Mn2 Sc1 [Fd-3m, cubic], on the lattice of ScOs2; MACE-MPA-0 (machine-learned potential); G_VRH: 38.33 GPa; E_VRH: 84.59 GPa; C11: 88.81 GPa; C12: 8.90 GPa; C44: 37.29 GPa; νH: 0.103
Mg1 Mn3 S1 Se3 [P3m1, trigonal]; PET-OMat-S (machine-learned potential); G_VRH: 15.33 GPa; E_VRH: 41.77 GPa; C11: 72.60 GPa; C12: 42.42 GPa; C13: 36.86 GPa; C33: 77.81 GPa
Re1 V4 [I4/m, tetragonal]; PET-OMat-S (machine-learned potential); G_VRH: 50.89 GPa; E_VRH: 141.1 GPa; C11: 281.6 GPa; C12: 187.6 GPa; C13: 147.6 GPa; C33: 340.8 GPa
Ir1 K1 Se2 [P-3m1, trigonal]; SevenNet-0 (machine-learned potential); G_VRH: 22.06 GPa; E_VRH: 58.09 GPa; C11: 105.0 GPa; C12: 53.79 GPa; C13: 26.67 GPa; C33: 70.74 GPa
Co4 Si5 Ta1 [P4/mmm, tetragonal]; PET-OMat-S (machine-learned potential); G_VRH: 33.82 GPa; E_VRH: 95.99 GPa; C11: 218.0 GPa; C12: 202.2 GPa; C13: 172.2 GPa; C33: 250.4 GPa
Ag2 Mg1 S4 Sn1 [I-42m, tetragonal]; PET-OMat-S (machine-learned potential); G_VRH: 16.26 GPa; E_VRH: 44.10 GPa; C11: 62.70 GPa; C12: 46.48 GPa; C13: 44.15 GPa; C33: 66.16 GPa
Ca1 Cu2 O6 Zn3 [P31m, trigonal]; MACE-MPA-0 (machine-learned potential); G_VRH: 18.58 GPa; E_VRH: 52.80 GPa; C11: 144.8 GPa; C12: 103.4 GPa; C13: 89.34 GPa; C33: 149.6 GPa
Al1 Mg3 Pt4 [I4/mmm, tetragonal]; SevenNet-0 (machine-learned potential); G_VRH: 31.42 GPa; E_VRH: 87.64 GPa; C11: 175.8 GPa; C12: 95.38 GPa; C13: 141.9 GPa; C33: 181.2 GPa